Within r²SCAN+U, TlBaUBr6 [P-31c] is found to have a splitting between the top valence band and the next same-spin band of 0.00 eV and a splitting between the highest spin-up and highest spin-down valence states of 1.90 eV. Within r²SCAN+U, Sr3LuCrO6 [R-3c] is found to have a splitting between the top valence band and the next same-spin band of 0.00 eV.